- TlNiMo2O8 in P-3m1: r2SCAN+U nearest-neighbour bond length d(Mo–O) 1.72 Å, nearest-neighbour bond length d(Ni–O) 2.03 Å, nearest-neighbour bond length d(Tl–O) 2.55 Å
- HgSnTeO6 in P-31c: HSE06 calculated energy gap 2.1 eV
- Y3Rh5B2 in P4/mbm: r2SCAN D(E_F) 0.35 per eV per atom
- MgIrIn4 in Pmma: r2SCAN formation energy from the elements -0.2 eV atom⁻¹
- TaV2B4 in Immm: r2SCAN avg. Bader charge (Ta) 1.58 e, avg. Bader charge (V) 1.11 e, avg. Bader charge (B) -0.95 e
- Sc3Pt5 in Cmmm: r2SCAN elastic modulus c11 222 GPa, elastic modulus c12 163 GPa, elastic modulus c13 167 GPa, elastic modulus c22 245 GPa, elastic modulus c23 112 GPa, elastic modulus c33 211 GPa
- NaCO2Cl in C2/m: r2SCAN conduction-band effective mass at 7° from the normal to the (001) plane 0.50 m_0, electron effective mass along a direction 7° from [100] 0.60 m_0, conduction-band effective mass along b 0.70 m_0
- phosphorus oxynitride in P3_2: r2SCAN CBM effective mass 1.70 m_0
- Sm4GaSbS9 in Aea2: HSE06 (remark: 4f levels left out) calculated minimum direct band gap 3.13 eV, calculated band gap with SOC 3.03 eV, calculated minimum direct band gap with spin-orbit coupling 3.07 eV; vs expt.: band gap = 2.23 eV (orthorhombic)
- AmTeO5 in P-1: HSE06 calculated minimum direct band gap 2.44 eV
- Sc4NiC2 in Cmcm: r2SCAN magnetization 0.17 T, spin polarization of the density of states at the Fermi level 61 %
- RbKB2Br8 in R-3: r2SCAN + SOC valence-band spin splitting 0.00 meV, valence-band linear Rashba/Dresselhaus spin-splitting coefficient 0.00 eV Å, spin-orbit-induced spin splitting in the conduction band 0.00 meV, spin-splitting strength α in the conduction band 0.00 eV Å
- Mg2Ag2Ga3 in C2/m: r2SCAN electric field gradient V_zz at Mg -0.41 ×10²¹ V/m², quadrupole asymmetry parameter for magnesium 0.24, Mg quadrupolar coupling constant C_Q (absolute value) 1.99 MHz, highest ν_NQR(Mg) 0.590 MHz, electric field gradient V_zz at Ag 4.53 ×10²¹ V/m², quadrupole asymmetry parameter for silver 0.16
- SnTa3(PO4)6 in R3: r2SCAN elastic modulus c11 150 GPa, elastic modulus c12 33.5 GPa, elastic modulus c13 53.4 GPa, elastic modulus c33 69.7 GPa, elastic modulus c44 57.0 GPa, elastic modulus c14 -11.8 GPa
- Pd4Pt3Au2 in C2/m: r2SCAN absolute local spin moment on Pd including SOC 0.00 μ_B, absolute local spin moment on Pt including SOC 0.00 μ_B, spin contribution to the total magnetic moment with SOC 0.00 μB per formula unit
- Y-type hexaferrite BaZnFe6O11: r2SCAN+U ab-plane effective electron mass 1.8 m_0
- Rb2AgNbSe4 in Fddd: r2SCAN+rVV10 nearest-neighbour bond length d(Nb–Se) 2.42 Å, nearest-neighbour bond length d(Ag–Se) 2.63 Å, nearest-neighbour bond length d(Rb–Se) 3.51 Å
- CeInSiS4 in P-1: r2SCAN+rVV10 5d orbital population per Ce atom (occupied states) 1.7, 4f orbital population per Ce atom (occupied states) 1.2, VBM-referenced center of mass of the occupied Ce 4f partial DOS -0.25 eV, 5s orbital population per In atom (occupied states) 1.9, VBM-referenced center of mass of the occupied In 5s partial DOS -3.14 eV, 5p orbital population per In atom (occupied states) 0.8
- GdMgAu in P-62m: r2SCAN Mg quadrupolar coupling constant C_Q (absolute value) 2.04 MHz, highest ν_NQR(Mg) 0.594 MHz
- Sr2GdBiO6 in P2_1/c: r2SCAN conduction-band effective mass along b 0.59 m_0, conduction-band effective mass at 15° from the normal to the (001) plane 0.61 m_0, electron effective mass along a direction 15° from [100] 0.71 m_0
- ordered Hf0.5Zr4.5Zn in P4/mmm: r2SCAN V/N 21 Å³/atom
- AlZr4Se8 in F-43m: r2SCAN electric field gradient V_zz at Al 0.00 ×10²¹ V/m², electric field gradient V_zz at Zr 0.19 ×10²¹ V/m², quadrupole asymmetry parameter for zirconium 0.00, Zr quadrupolar coupling constant C_Q (absolute value) 0.819 MHz, highest ν_NQR(Zr) 0.246 MHz
- NaFeCl3 in P2_1/m: r2SCAN+U+rVV10 largest sphere-integrated spin magnetic moment 3.57 μ_B
- BaRh2Cu in R-3m: r2SCAN optical dielectric constant (real part, 633 nm) 3.6, imaginary dielectric function ε_2(633 nm) 17
- CaZn3Si2 in C2/m: r2SCAN Im ε_inter at ħω = 0.5 eV 35, Im ε_inter at ħω = 0.75 eV 30, Im ε_inter at ħω = 1 eV 23, Im ε_inter at ħω = 1.25 eV 24, Im ε_inter at ħω = 1.5 eV 23, Im ε_inter at ħω = 2 eV 26
- ScCo3Si2 in P6/mmm: r2SCAN L* (CIELAB colour) 74, a* (CIELAB colour) 1, CIELAB yellow-blue coordinate b* -1, chroma in the CIE L*a*b* colour space 1
- La6RuIr2Pt in R3: r2SCAN ρλ along the worst axis 36.7 ×10⁻¹⁶ Ω m²
- TlPbTiBr6 in P1: r2SCAN+U+rVV10 absolute local spin moment on Ti including SOC 0.87 μ_B, spin contribution to the total magnetic moment with SOC 1.00 μB per formula unit
- Tb3CoGaS7 in P6_3: r2SCAN 5d orbital population per Tb atom (occupied states) 1.8, 3d orbital population per Co atom (occupied states) 7.4, VBM-referenced center of mass of the occupied Co 3d partial DOS -2.48 eV, 4s orbital population per Ga atom (occupied states) 0.9, VBM-referenced center of mass of the occupied Ga 4s partial DOS -8.03 eV, 4p orbital population per Ga atom (occupied states) 1.7
- Au8Zn2Al3 in Cmmm: r2SCAN Au-5d N(E_F) per eV per Au atom 0.080, Zn-3d N(E_F) per eV per Zn atom 0.006, Al-3p N(E_F) per eV per Al atom 0.30
- SrGa2SnO6 in R-3: r2SCAN nearest-neighbour bond length d(Ga–O) 1.94 Å, nearest-neighbour bond length d(Sn–O) 2.07 Å, nearest-neighbour bond length d(Sr–O) 2.54 Å
- PaAgSbN in P4/nmm: r2SCAN Im ε_inter at ħω = 0.5 eV 8.9, Im ε_inter at ħω = 0.75 eV 7.3, Im ε_inter at ħω = 1 eV 15, Im ε_inter at ħω = 1.25 eV 24, Im ε_inter at ħω = 1.5 eV 24, Im ε_inter at ħω = 2 eV 24